We ran PBEsol+DMFT on Au2CdMn (Fm-3m) and found that its largest screened d-shell local moment in the paramagnetic phase is 3.756 μ_B and its highest instantaneous on-site magnetic moment of the d electrons is 3.842 μ_B.

We ran WC on CaFeS6Sc2 (R-3) (remark: doubtful: it includes the strain energy of another functional's geometry) and found that its ΔH_f is -1.38 eV/atom.

Measurements on Nb2O5 (orthorhombic, Pbam) find a band gap of 3.5 eV. We ran GW (G₀W₀@r2SCAN) on B-niobium(V) oxide and found that its calculated direct band gap is 4.106 eV.

We ran DFT (PBEsol) on La2PdAgO6 (R-3) and found that its average volume per atom is 13.0 Å³ per atom.